Computed values

α-cristobalite SiO2(101) with single silanols (one OH per surface Si) at 4.9 per nm², reaction O-AlCl2* + H2O → O-AlCl(OH)* + HCl (co-reactant's ligand exchange; following O-H* + AlCl3 → O-AlCl2* + HCl; the grafted Al is bonded to one O and one OH of the surface), 1.63 nm² cell | r²SCAN+rVV10 (remark: not checked against measurements) | energy of adsorption before reaction, with negative values for bound states -1.01 eV | energy of the separated products relative to the separated reactants 0.22 eV | reaction energy at the most stable site found, from separated reactants to separated products 0.12 eV | reaction energy from separated reactants to adsorbed products, before desorption -0.29 eV | desorption energy of the gas-phase product 0.50 eV
Si(100)-(2×1), with one Br on each dimer atom, etch step (*Si)2(*SiBr)SiBr + H2O(g) → (*Si)2SiBr(OH) + *SiHBr (H2O breaking the Si-Si dimer bond), 1.18 nm² cell | HSE06-D3(BJ)//r²SCAN+rVV10 with a ωB97M-V cluster correction (remark: not checked against measurements) | energy change on adsorption of the intact reactant (negative if bound) -0.15 eV | reaction energy ΔE_r (product relative to isolated reactants) 0.06 eV
clean Si0.5Ge0.5(001)-(2×1) with a_in-plane = a_Si (ε = −2.0%), reaction SiH2Cl2(g) → SiHCl2* + H* (dissociative adsorption; SiHCl2 goes to the Si atom and H to the Ge atom) at the two atoms of one dimer (bare Si and bare Ge), 2.36 nm² cell | r²SCAN+rVV10 (remark: not checked against measurements; one random arrangement of the alloy) | energy of adsorption before reaction, with negative values for bound states -0.49 eV | ΔE_rxn from the separated reactants to the product -2.03 eV
otherwise H-passivated 4H-SiC(0001), reaction H(g) + F* → HF(g) (abstraction by a radical) at a surface Si atom, a neighbouring Si bears H, 0.98 nm² cell | r²SCAN+rVV10 (remark: not checked against measurements) | energy of adsorption before reaction, with negative values for bound states -0.06 eV | energy of the separated products relative to the separated reactants 0.67 eV | reaction energy from separated reactants to adsorbed products, before desorption 0.55 eV | desorption energy of the gas-phase product 0.12 eV
amorphous Si2N2O terminated with 1.7 NH2, 3.4 OH and 3.4 NH groups per nm², etch step (*NH)2(*O)Si(OH) + HF(g) → (*NH)2SiF(OH) + *OH (HF breaking the Si-O back bond, with a neighbouring group of the surface as the proton's relay), at the Si that starts bonded to O at 1.62, O at 1.66, N at 1.70 and N at 1.73 Å, whose 1.66 Å bond breaks, 1.18 nm² cell | rev-vdW-DF2//r²SCAN+rVV10 (remark: not checked against measurements; one patch of a glass that a learned potential made; one site of one small amorphous model; the surface is metastable, as it has a lower form) | energy change on adsorption of the intact reactant (negative if bound) -0.48 eV | product energy relative to the separated reactants at the best site found -0.73 eV
β-Si3N4(0001) surface with 6.0 NH2/nm² and 6.0 NH/nm², reaction Hf-N-H* + WF6 → Hf-N-WF5* + HF (next cycle's ligand exchange; following N-H* + HfCl4 → N-HfCl3* + HCl and then N-HfCl3* + NH3 → N-HfCl2(NH2)* + HCl and then N-HfCl2(NH2)* + NH3 → N-HfCl(NH2)2* + HCl and then N-HfCl(NH2)2* + NH3 → N-Hf(NH2)3* + HCl; the grafted Hf is bonded to one N and two NH2 of the surface), 1.50 nm² cell | RPBE//r²SCAN+rVV10 (remark: not checked against measurements) | energy of adsorption before reaction, with negative values for bound states -0.04 eV
adsorbate-free amorphous HfO2, etch step *Hf + *OH + HF(g) → *Hf-F + H2O(g) (HF turning OH into H2O; once the site has reacted with 1 HF), 1.19 nm² cell | ωB97M-V//r²SCAN+rVV10 (remark: not checked against measurements; one patch of a glass that a learned potential made) | energy of adsorption before the reaction step (negative if bound) -0.48 eV | ΔE (separated reactants → separated products) -0.08 eV | reaction energy from the separated reactants to the adsorbed products, before desorption -0.46 eV | desorption energy of the volatile product 0.38 eV